Calculated properties

At the GFN1-xTB (tight binding) level, fluorite-type cobalt disilicide (-1.5% (111) biaxial strain) shows an energy relative to the unstrained structure of 4.289 meV atom⁻¹ and a mean in-plane stress σ∥ (positive = tensile) of -3.451 GPa. According to PBEsol, cubic AsBaCeNaO6 (space group F-43m, no. 216) (-1.5% (001) biaxial strain) has an energy relative to the unstrained structure of 6.875 meV atom⁻¹ and a mean in-plane stress σ∥ (positive = tensile) of -5.294 GPa. According to CHGNet 0.3.0+D3(BJ) (machine-learned potential), monoclinic HfZrO4 (hafnium zirconate) (space group P2_1, no. 4) (ε_biax = -3.6% in the (001) plane, all other strains zero) has an energy relative to the unstrained structure of 45.29 meV atom⁻¹ and a mean in-plane stress σ∥ (positive = tensile) of -18.19 GPa. At the PET-MAD-S 1.6 (machine-learned potential) level, monoclinic O5TiW (space group Pm, no. 6) ([001] axis strained uniaxially by -1.2%) shows an energy relative to the unstrained structure of 0.609 meV atom⁻¹ and a uniaxial stress (tension positive) of -1.379 GPa. According to MACE-MPA-0+D3(BJ) (machine-learned potential), cubic K2SeBr6 (potassium hexabromoselenate(IV)) (space group Fm-3m, no. 225) ([110] axis strained uniaxially by -2%) has an energy relative to the unstrained structure of 0.938 meV atom⁻¹ and a uniaxial stress (tension positive) of -0.506 GPa. According to LDA, Zn2SeTe (space group R3m) (+3% uniaxial strain along [0001]) has an energy relative to the unstrained structure of 6.442 meV atom⁻¹ and a uniaxial stress (tension positive) of 2.820 GPa. At the MACE-MPA-0+D3(BJ) (machine-learned potential) level, cubic boron nitride ([110] axis strained uniaxially by +2.4%) shows an energy relative to the unstrained structure of 7.584 meV atom⁻¹ and a uniaxial stress (tension positive) of 17.47 GPa. At the SevenNet-l3i5 (machine-learned potential) level, orthorhombic NaMgF3 (sodium magnesium trifluoride) (space group Pnma, no. 62) ([100] axis strained uniaxially by +4.5%) shows an energy relative to the unstrained structure of 7.440 meV atom⁻¹ and a uniaxial stress (tension positive) of 4.535 GPa.